Computed values

| Crystal | System | Functional | Remark | Result |
|---|---|---|---|---|
| a-Al₂O₃ with a surface OH coverage of 7.2 per nm² | reaction O-[C4H12NSi]* + MoCl5 → O-MoCl4* + [C4H12NSi]Cl at a full inhibitor layer of bis(dimethylamino)dimethylsilane (bound by SiMe2(NMe2)2 + H* → SiC4H12N* + C2H7N; 1.8 per nm²), 1.11 nm² slab cell, gas phase at 10 Pa | transition-state theory on rev-vdW-DF2//r2SCAN+rVV10 | not checked against measurements; an unconfirmed saddle; one patch of a glass that a learned potential made; other bonds change too; the slab has a lower form; with estimated vibrations | log10 of the net rate per site in s⁻¹ at 250 °C, ignoring competing reactions -6.5; log10 of the net rate per site in s⁻¹ at 400 °C, ignoring competing reactions -5.4; log10 of the net rate per site in s⁻¹ at 550 °C, ignoring competing reactions -4.6 |
| W (110), bare | reaction [C4H9S]* + SiH3(NSi2H6) → NSi2H6* + [C4H9S]SiH3 at a full inhibitor layer of butanethiol (bound by BuSH → C4H9S* + ½ H2; 6.1 per nm²), less one molecule per cell,, 1.48 nm² slab cell, gas phase at 10 Pa | transition-state theory on optB88-vdW//r2SCAN+rVV10 | not checked against measurements; from a constrained structure, not a true saddle; other bonds change too; the reference layer relaxed to a lower form; the top may be a constrained point on the way into the layer; with estimated vibrations | log10 of the net rate per site in s⁻¹ at 150 °C, ignoring competing reactions -8.1; log10 of the net rate per site in s⁻¹ at 250 °C, ignoring competing reactions -6.5; log10 of the net rate per site in s⁻¹ at 350 °C, ignoring competing reactions -5.5 |